1. CuS2Y (space group Pnma): r2SCAN+rVV10 density 4.39 g/cm³, energy above competing phases 19 meV/atom, cohesive energy 5.27 eV/atom
2. palmierite-type Ba3Nb2O8: r2SCAN meta-GGA density 5.32 g/cm³, energy above competing phases 24 meV/atom, cohesive energy 6.37 eV/atom
3. Ba2OTe (space group P4/nmm): r2SCAN+rVV10 density 5.48 g/cm³, energy above competing phases -47 meV/atom, cohesive energy 4.97 eV/atom
4. Se7Sn4Sr3 (space group C2): r2SCAN+rVV10 density 5.31 g/cm³, energy above competing phases 41 meV/atom, cohesive energy 4.01 eV/atom
5. LiPdH (space group P4/mmm): r2SCAN meta-GGA density 6.35 g/cm³, energy above competing phases -19 meV/atom, cohesive energy 3.09 eV/atom, states at Fermi level 0.17 per eV per atom
6. wurtzite AsB (space group P6_3mc): r2SCAN meta-GGA density 5.21 g/cm³, energy above competing phases 30 meV/atom, cohesive energy 4.62 eV/atom [measured: AsB (zincblende, F-43m): density 5.22 g/cm³ (300 K)]
7. K2S3Si (space group C2/m): r2SCAN meta-GGA density 2.05 g/cm³, energy above competing phases -30 meV/atom, cohesive energy 3.84 eV/atom
8. AcCuSe2 (space group P2_1/c): r2SCAN meta-GGA density 7.07 g/cm³, energy above competing phases 13 meV/atom, cohesive energy 4.67 eV/atom